First-principles data

* BaCl2, (001) film, about 9 Å thick, with F for the outermost Cl: HSE06 electron affinity (EA) 1.01 eV
* NbSSe (space group No. 6), neutral Nb vacancy (next to 4 S and 2 Se), supercell of 36 atoms: r2SCAN+D3(BJ) avg. 1NN radial relaxation around the defect (+ outward, − inward) -0.008 Å, maximum atomic displacement in the host lattice 0.685 Å
* AlInO₃ (space group No. 8): PBE formation energy -2.14 eV per atom
* Mo3Se2S4 (space group P1), sheet, 2 layers: GLLB-SC calculated E_gap 1.74 eV